First-principles data

| crystal | symmetry | method | result |
|---|---|---|---|
| SnRuSc | Cmcm | r2SCAN | reflectivity (450 nm) 51 %; reflectivity (550 nm) 51 %; reflectivity (633 nm) 50 %; reflectivity (650 nm) 50 % |
| GaCuPtNi | Pmmm | r2SCAN | width of the hyperbolic frequency range 0.00 eV; average imaginary part of the interband relative permittivity (800–2500 nm) 55 |
| Ba2BiAs2 | Immm | r²SCAN+rVV10 | mean atoms-in-molecules (AIM) basin volume for Ba 28.1 Å³; mean atoms-in-molecules (AIM) basin volume for Bi 37.8 Å³; mean atoms-in-molecules (AIM) basin volume for As 31.6 Å³ |
| Zn<sub>3</sub>AgLa<sub>3</sub> | Imm2 | r2SCAN | absorptive part of the interband relative permittivity at 3 eV 6.1; absorptive part of the interband relative permittivity at 5 eV 5.9 |